## MgLaScO4 (space group #129), SL with (m, n) = (2, 2)
r²SCAN results
hole mass (harmonic mean over directions): 2.070 m_e

## ordered AlSb0.5As0.5 (space group #115), SL with (m, n) = (1, 1)
PBE results
hole mass (harmonic mean over directions): 0.178 m_e
shear modulus (Hill average): 33.55 GPa
Young's modulus (Hill average): 84.21 GPa

## SnGe3Te2Se2 (space group Pm)
rev-vdW-DF2 results
hole mass (harmonic mean over directions): 0.433 m_e

## CdHgZn2S2Se2 (space group #156), SL with (m, n) = (1, 1)
SCAN results
hole mass (harmonic mean over directions): 0.280 m_e

## ZnInPS (space group #160)
LDA results
hole mass (harmonic mean over directions): 0.182 m_e

## Ba2F2IBr (space group #11), SL with (m, n) = (2, 2)
PBE results
remark: doubtful
hole mass (harmonic mean over directions): 1.354 m_e

## BiTeF (space group #186)
rSCAN results
hole mass (harmonic mean over directions): 0.505 m_e

## Al2Ga2P2AsSb (space group #5), SL with (m, n) = (1, 1)
PBEsol results
hole mass (harmonic mean over directions): 0.222 m_e

## Al2B2N2AsP (space group P3m1), 1 + 1 superlattice
RPBE results
hole mass (harmonic mean over directions): 0.325 m_e

## MgZnPI (space group #6), SL with (m, n) = (1, 1)
WC results
remark: doubtful
hole mass (harmonic mean over directions): 0.334 m_e

## WMoSe2S2 (space group #187), SL with (m, n) = (2, 2)
PBE results
hole mass (harmonic mean over directions): 0.750 m_e

## ordered Cd0.5Hg0.5S (space group #31)
PW91 results
hole mass (harmonic mean over directions): 0.153 m_e